Computed values

TASK on r²SCAN+rVV10 geometries run on substitutionally doped 2H-MoS₂ (P63/mmc, I on S, site fraction 6.25%, N_I = 2.3×10²¹ cm⁻³), bulk layered crystal, periodic array of neutral dopants, at the undoped r2SCAN+rVV10 lattice, no spin-orbit coupling (remark: not checked against measurements; its carriers are neither clearly free nor bound) finished: impurity scattering potential for electrons (rms matrix element times cell volume) at q = 1.14 Å⁻¹ and 0.02 eV from the conduction band edge = 45 eV Å³
TASK on r²SCAN geometries run on cubic BN (F-43m) with a 3.12% O fraction on the N sublattice (2.7×10²¹ cm⁻³), periodic array of neutral dopants, at the undoped r2SCAN lattice, no spin-orbit coupling (remark: not checked against measurements) finished: impurity scattering potential for electrons (rms matrix element times cell volume) at q = 1.74 Å⁻¹ and 0.00 eV from the conduction band edge = 91 eV Å³
DFT-r2SCAN run on GaP (space group F-43m) doped with Se to 1.5×10²¹ cm⁻³ (6.25% substitution of P), periodic array of neutral dopants, at the undoped r2SCAN lattice, no spin-orbit coupling (remark: not checked against measurements) finished: impurity scattering potential for electrons (rms matrix element times cell volume) at q = 1.15 Å⁻¹ and 0.03 eV from the conduction band edge = 85 eV Å³
LAK on r²SCAN geometries run on ZnO (P63mc) with Ca on 1.39% of the Zn sites (5.9×10²⁰ cm⁻³), periodic array of neutral dopants, at the undoped r2SCAN lattice, no spin-orbit coupling (remark: not checked against measurements) finished: impurity scattering potential for electrons (rms matrix element times cell volume) at q = 0.40 Å⁻¹ and 0.54 eV from the conduction band edge = 48 eV Å³
LAK on r²SCAN geometries run on Br-doped wurtzite CdSe (P6₃mc) with Br on 2.78% of the Se sites (4.9×10²⁰ cm⁻³), periodic array of neutral dopants, at the undoped r2SCAN+rVV10 lattice, no spin-orbit coupling (remark: not checked against measurements) finished: impurity scattering potential for electrons (rms matrix element times cell volume) at q = 0.45 Å⁻¹ and 0.98 eV from the conduction band edge = 54 eV Å³
TASK on r²SCAN geometries run on diamond (Fd-3m) with Sb on 3.12% of the C sites (5.5×10²¹ cm⁻³), periodic array of neutral dopants, at the undoped r2SCAN lattice, no spin-orbit coupling (remark: not checked against measurements) finished: impurity scattering potential for electrons (rms matrix element times cell volume) at q = 1.25 Å⁻¹ and 0.34 eV from the conduction band edge = 24 eV Å³
HSE06 on r²SCAN geometries run on BAs (F-43m) with Te on 3.12% of the As sites (1.1×10²¹ cm⁻³), periodic array of neutral dopants, at the undoped r2SCAN lattice, no spin-orbit coupling (remark: not checked against measurements) finished: impurity scattering potential for electrons (rms matrix element times cell volume) at q = 0.66 Å⁻¹ and 0.01 eV from the conduction band edge = 28 eV Å³
r²SCAN on r²SCAN+rVV10 geometries run on Cl-doped HfS₂ (P3̅m1), 5.56% Cl_S, 1.7×10²¹ cm⁻³, bulk layered crystal, periodic array of neutral dopants, at the undoped r2SCAN+rVV10 lattice, no spin-orbit coupling (remark: not checked against measurements) finished: impurity scattering potential for electrons (rms matrix element times cell volume) at q = 0.76 Å⁻¹ and 0.17 eV from the conduction band edge = 17 eV Å³